gaseous TiF2⁻, doublet, anion of: titanium difluoride | ωB97M-V//ωB97X-D3(BJ) | electronic energy of the quartet relative to the doublet: 0.40 eV
amorphous In-Ga-Zn oxide (In:Ga:Zn = 4:2:3), O atom (bonded to 2 In, 1 Ga and 1 Zn; 2.79 Å from the defect) at interstitial H (charge +1; as a hydroxyl; nearest metals Ga at 2.3 Å, Zn at 2.4 Å, Ga at 2.8 Å, In at 3.1 Å and Zn at 3.2 Å) | LAK on r2SCAN geometries (remark: such values missed their lab check; a learned potential made the glass; the sign means little, as η is near 1) | quadrupole coupling C_Q of ¹⁷O: -2.96 MHz
indium gallium zinc oxide [P2/m], gallium-site cobalt (Co_{Ga}), Ga and Zn ordered in rows, charge +1, spin 3/2, about Cs symmetry, nucleus: In with 6 O at 2.15 to 2.31 Å, 3.68 Å from the atom with the most spin | hybrid DFT (HSE06) (remark: the ground state is unsure; the isotropic part lacks core polarization) | principal ¹¹⁵In hyperfine value (smallest in size): 5.63 MHz | principal ¹¹⁵In hyperfine value (middle in size): 5.94 MHz | principal ¹¹⁵In hyperfine value (largest in size): 6.51 MHz
ZnEt2 adsorbed on fluorinated rutile TiO2(110), with 5.2 terminal F and 5.2 bridging F per nm², coverage 0.87 per nm², intact | RPBE-D3//r2SCAN+rVV10 (remark: not checked against measurements; the program warned about an electronic state; the gap nearly closes, so it's sensitive to the cell and method; depends on the slab's thickness; the surface is metastable, as it has a lower form; at best metastable, as a reacted form is lower in r2SCAN+rVV10) | adsorption energy (negative if bound): -1.02 eV
the reaction CH4* → CH3* + H* on Ni-terminated δ-Ni2Si(100) (axes b < a < c) | harmonic transition-state theory on r2SCAN+rVV10//rev-vdW-DF2 (remark: the same calculation in rev-vdW-DF2 missed its lab check on barriers) | log10 of the forward rate constant in s⁻¹ (200 °C): 4.1 | log10 of the forward rate constant in s⁻¹ (300 °C): 5.5 | log10 of the forward rate constant in s⁻¹ (400 °C): 6.4 | log10 of the backward rate constant in s⁻¹ (300 °C, per site at unit coverages): 8.4 | log10 of the reaction probability per collision from the gas (300 °C): -5.1
vacuum-separated HfO2 (100) slab containing 6 cation planes and constructed from the nonpolar orthorhombic structure (space group Pbcn), indices based on a 4.9 × 5.7 × 5.2 Å unit cell, -1.5% in-plane biaxial strain, no adsorbates | r2SCAN+rVV10 (remark: not checked against measurements) | mean cation Bader charge in cation layer 1 (counted from the surface, mean of both faces): 2.55 e | mean cation Bader charge in cation layer 2 (counted from the surface, mean of both faces): 2.66 e | mean cation Bader charge in cation layer 3 (counted from the surface, mean of both faces): 2.67 e
self-trapped-hole peroxide state (q = +2) in amorphous Ga2O3, on atoms within a few Å of an O site at the top of the valence band, originally bonded to Ga at 1.76 Å, Ga at 1.83 Å | hybrid DFT (HSE06) (remark: a learned potential made the glass; not checked against measurements, and a related check on crystals missed; a single hole may be bound too weakly; one site in one model) | effective correlation energy U: -0.92 eV
added Ga atom in a-AlN, q = +1 e, averaged over the simulation cells | PBEsol on r2SCAN geometries (remark: not checked against measurements; a learned potential made the glass; charge or spin leaves the guest in some cells; a lower path may be missing) | barrier to migrate 10 Å from its lowest site: 3.31 eV
gas-phase EI fragmentation FeCl(CO) + e⁻ → [Fe(CO)]⁺ + Cl + 2e⁻ | r2SCAN-D4//ωB97X-D3(BJ) (remark: not checked against measurements) | thermochemical threshold energy at 0 K: 11.92 eV
hexagonal lanthanum sesquioxide, lanthanum-site arsenic (As_{La}) | DD-RSH-CAM | distance from the As atom to its nearest neighbour, O (charge +2): 1.67 Å | displacement of the As atom from the lattice site (charge +2): 0.71 Å | distance from the As atom to its nearest neighbour, O (charge 0): 1.79 Å | displacement of the As atom from the lattice site (charge 0): 0.01 Å
polar Pca2₁ phase of ZrO2 with 3.12 cat.% Mg and compensating vacancies on 1.56% of O sites, polar-phase (001) in-plane lattice, ε_∥ = 0%, this phase in its lowest-energy epitaxial orientation, single quasirandom Zr31MgO63 supercell | HSE06 on r2SCAN+rVV10 geometries (remark: not checked against measurements) | highest filled level relative to the polar Pca21 film's (aligned at the anions): 0.00 eV | lowest empty level relative to the polar Pca21 film's (aligned at the anions): 0.00 eV
parallel bilayer of HfS2 on H-MoTe2 with its upper layer shifted 7/12 of the cell's long diagonal from AbA AbC stacking, sites lettered from the bottom, anions in capitals, strained to a common lattice, AbA BcA is at 1/3 | r2SCAN+rVV10 (remark: not checked against measurements; rough, as the gap is nearly or fully closed) | energy relative to AbA BcA stacking: 29.18 meV per unit cell | interlayer spacing between the facing atomic planes: 3.446 Å | electrostatic potential step (vacuum above minus below): -93.5 mV
elemental rhodium [Fm-3m], [100] tensile test at a constant confining pressure of 4 GPa, other stresses relaxed, stress and strain measured from the hydrostatically compressed state | DFT (r2SCAN) (remark: run without spin, though a magnetic state lies lower at the highest stress; past the first instability in r2SCAN) | stiffness of the softest long-wavelength acoustic wave (at 12.5% tensile strain): 65.4 GPa | stiffness of the softest long-wavelength acoustic wave (at 15% tensile strain): 36.8 GPa | stiffness of the softest long-wavelength acoustic wave (at 25% tensile strain): 11.5 GPa
the aqueous conversion of [Zn(CH2N5)(H2O)5]⁺ (octahedral, singlet, ligand bound by 1 ring N) to [Zn(CH2N5)(H2O)3]⁺ (tetrahedral, singlet, ligand bound by 1 ring N), balanced by liquid water; ligand, in any protonation state: 5-aminotetrazolate | ωB97M-V/SMD//B3LYP-D4 with no outer waters (remark: not checked against measurements) | standard Gibbs energy change at 25 °C: 21.0 kJ/mol
carbon [Fd-3m], substitutional gold impurity (Au_{C}), neutral charge state, spin magnetic moment 3 μ_B | HSE06 (partly with r2SCAN force constants) + T-matrix (remark: not checked against measurements; leaves out scattering by the defect's spin or reorientation; from a small supercell, whose images affect the defect strongly) | resonant phonon-scattering frequency: 4.5 THz
Ga-substituted wurtzite AlN (16.7% cation-site substitution), unstressed, disorder represented by a single Al40Ga8N48 quasirandom cell | DFT (r2SCAN) | longitudinal sound speed along c at open circuit: 10.46 km/s
gaseous AlMe2(StBu), name: (tert-butanethiolato)dimethylaluminium | ωB97M-V//ωB97X-D3(BJ) | change in the cation's energy on relaxing from the neutral's geometry: -0.52 eV
reaction SiI* → I* + Si* on Si-terminated C49-TiSi2(021) (axes a < c < b) | harmonic transition-state theory on optB88-vdW//rev-vdW-DF2 (remark: the same calculation in rev-vdW-DF2 missed its lab check on barriers; the barrier may be too low, as DFT didn't follow the whole path) | log10 of the forward rate constant in s⁻¹ (200 °C): 7.8 | log10 of the forward rate constant in s⁻¹ (300 °C): 8.6 | log10 of the forward rate constant in s⁻¹ (400 °C): 9.2 | log10 of the backward rate constant in s⁻¹ (300 °C, per site at unit coverages): 5.5
gas-phase dissociation ZrCl3(OiPr) → ZrCl3 + OiPr | ωB97M-V//ωB97X-D3(BJ) (remark: not checked against measurements) | bond dissociation energy at 0 K: 5.06 eV
adsorbate-free Cu(100) surface, ordered monolayer of the thiol C10H5F17S (R-SH → RS* + ½ H2, R = 1H,1H,2H,2H-perfluorodecyl), surface density 3.16 molecules per nm², 1 in each cell | rev-vdW-DF2 (remark: without the metal adatoms that real thiolates bind) | number of gauche bonds in the tails: 0 per cell | mean number of bonds to the surface: 4 per molecule | mean bond length from the molecule's S to the surface's Cu: 2.37 Å
OH- and H-passivated Si(100)-2×1 (one of each per dimer, OH lining one side of the row and H the other), F atom (in C4F5; bonded to C; F-C 1.32 Å; one of 4 alike) of reacted hexafluorobutadiene (split into C4F5 (on Si) and F (on Si)), at a coverage of 0.85/nm² | r2SCAN on r2SCAN+rVV10 geometries (remark: other products may be lower) | Bader charge of F (ground state): -0.66 e | Bader charge of F (with the core hole, counting its charge): 0.07 e | adsorbate's gain of Bader electrons with the core hole (which overstates the charge transfer): 0.14 | range of the initial-state F 1s shifts over the like atoms (highest less lowest): 0.09 eV
Zn_Li defect at the (11-20) 180° domain wall in R3c LiNbO3, Y-type wall, q = +1, defect at (0.25, 0.25, 0.25) in the rhombohedral cell of the paraelectric parent, 82 Å² of wall per defect | PBEsol on r2SCAN+rVV10 geometries (remark: not checked against measurements; uncorrected for its images' field, which can attract the wall) | barrier for the wall to step through the defect (easier direction): 0.177 eV | barrier for the wall to step through the defect (harder direction): 0.192 eV | highest overall climb for the wall to pass the defect (easier direction): 0.216 eV | highest overall climb for the wall to pass the defect (harder direction): 0.227 eV
gas-phase dissociative ionization e⁻ + SiH3(OPh) → SiH3 + OPh⁺ + 2 e⁻ | PBE0-D3(BJ)//ωB97X-D3(BJ) (remark: not checked against measurements) | thermochemical threshold energy at 0 K: 12.42 eV
Ge dangling bond (backed by two Si and one Ge) with added H near the interface of SiO2 on relaxed Si0.5Ge0.5(001), in the Si0.5Ge0.5, 1.4 Å away from interface 1 | DFT (r2SCAN) (remark: one site in one model; a lower structure may be missing; the same calculation in HSE06 missed its lab check) | passivation reaction energy (negative if exothermic) exchanging atoms with H2 molecules (Fermi level at mid-gap of Si0.5Ge0.5): -0.75 eV